formula & symmetry & case & theory & remark & defect formation energy [eV] \\
\hline
TiMoSiC$_{3}$ & P3m1, trigonal & neutral Mo monovacancy (site 2 of 2), 48-atom cell, from the pure elements & r²SCAN & - & 2.8 \\
BaSrZnWO$_{6}$ & F$\bar{4}$3m, cubic & neutral antisite Zn on the Sr sublattice, 40-atom cell, from the pure elements & HSE & doubtful: it includes the strain energy of another functional's geometry & 7.1 \\
Cs$_{2}$As$_{3}$ & Fmmm, orthorhombic & neutral interstitial Cs, 30-atom cell, Cs-rich & LDA & doubtful: it includes the strain energy of another functional's geometry & 0.2 \\
VB2F8 & C2/m & neutral B vacancy, 33-atom cell, from the pure elements & rVV10 & - & 1.6 \\